Simulation summary

Compound  Symmetry  System  Functional  Remark  Result  measured
Al5 Ni2 Rh1  P2  -  r2SCAN  -  theoretical density 5.550 g/cm³; nearest-neighbor distance averaged over all atoms 2.502 angstrom; lattice parameter along the a axis 4.563 angstrom; unit-cell parameter b 5.229 angstrom; lattice parameter c 4.638 angstrom; lattice angle β of the conventional cell 106.2 degrees  -
Mo2 S2 Se1 Te1  P3m1  -  r2SCAN+rVV10  -  average volume per atom 20.3 Å3/atom  -
Cd3 S5 Zn2  I-4m2  -  PBEsol  -  elastic constant C33 89.14 GPa; elastic constant C44 31.39 GPa; ν_VRH 0.351; longitudinal acoustic velocity (polycrystalline average) 4.590 km s⁻¹; transverse acoustic velocity v_T in polycrystalline form 2.201 km s⁻¹; Debye temperature Θ_D from the average sound velocity 261.2 K  -
Co2 Fe1 Ni4 Pd1  P-4m2  -  PBEsol+DMFT  -  max. long-lived d moment (PM state) 2.299 Bohr magnetons; largest instantaneous d-shell magnetic moment 2.623 Bohr magnetons  -
2H-molybdenum ditelluride  P63/mmc  -  HSE06  -  calculated band gap E_g 1.19 eV  band gap 1.0 eV (2H)
alpha-mercury sulfide  -  -  vdW-DF3-opt1  -  bulk modulus B 25 GPa  bulk modulus 19.4 GPa (cinnabar, diamond-anvil powder XRD)
B6 Co21 Ga2  Fm-3m  pressure: 8 GPa  BEEF-vdW  -  calculated band gap E_g 0.00 eV  -
Ag1 O4 Sb1 Zn1  I-4  -  HSE06  doubtful: two programs disagree under PBEsol  lattice parameter c 8.701 angstrom  -
Cu2SiSe3  Cm  Cm order with 56% unlike pairs  PBEsol  -  total energy with respect to the Imm2-ordered phase 0.000 meV per atom  -
LaCu2O4  I41/a  -  GAM  doubtful: it includes the strain energy of another functional's geometry  formation energy -1.27 eV/atom  -
C6H6In2I2Se4  P-1  pressure: 1 GPa  rVV10  -  average electron effective mass 0.60 m_e  -
Ba3SrTaNbO9  P3m1  +2% biaxial strain in the (0001) plane  evGW@r2SCAN  -  calculated minimum direct energy gap 5.435 eV  -
Cl6 Cs1 K4 Rb1  C2/m  -  LDA  -  hole effective mass (harmonic mean over directions) 1.492 m_e  -
CsAcTe2  P63/mmc  -  SCAN+rVV10  -  average volume per atom 45.5 Å3/atom  -
Au3 Bi2 K1 Rb2  R-3m  -  r2SCAN  -  calculated band gap E_g 1.24 eV  -
Al4 As3 Ga2 Sb3  P3m1  -  evGW0@r2SCAN  -  calculated band gap E_g 1.00 eV  -
gamma-lithium phosphate  -  +1% equibiaxial strain in (010)  r2SCAN+D3(BJ)-ATM  -  calculated minimum direct energy gap 6.700 eV  unstrained Li3PO4 (γ, Pnma): band gap 8.0 eV (single crystal)
Cs2 F1 H5 Sn1  I4mm  cell parameters taken from Rb2SnH5F  r2SCAN  -  median optical excitation energy 8.638 eV  -
vanadium monoselenide  Cmcm  +3% strain applied along the [010] axis  LDA  -  largest atomic spin magnetic moment 2.547 Bohr magnetons  -
CaNiPt3S5O3  Cm  -  PBEsol  not the ground state  magnetization M 0.00 μB/atom  -
Al4 Ga1 N2 Sb3  R3m  -  HSE06  -  calculated band gap E_g 0.00 eV  -
Hg1 In1 La1 S3  Cmcm  -0.5% strain applied along the [100] axis  HSE06  -  calculated band gap E_g 1.27 eV  -
O5 Ti4  I4/m  +2% strain applied along the [001] axis  HSE12s  -  density of states within about 0.2 eV of the Fermi energy 0.182 states/eV per atom; energy relative to the unstrained structure 5.519 meV per atom; uniaxial normal stress (compression negative) 8.964 GPa  -
SiAsH6F  R3m  -  r2SCAN+D3(BJ)  -  average volume per atom 14.7 Å3/atom  -